| compound | symmetry | case | functional | remark | result |
|---|---|---|---|---|---|
| RbCu2VS4 | Ama2 | - | DFT-r2SCAN | - | enthalpy of formation -1.0 eV atom⁻¹ |
| TlDy4In3Se8 | R-3m | - | r2SCAN+rVV10 | 4f moments left out | net spin moment 0.0 μB/atom |
| TlPO3 | P2_1/c | (20-1) surface | DFT-r2SCAN | perhaps lowered by a distortion | γ_surf 0.3 J/m² |
| FrLi3Al8Sb4Te8 | P1 | - | DFT-HSE06 | - | theoretical band-gap energy 1.7 eV |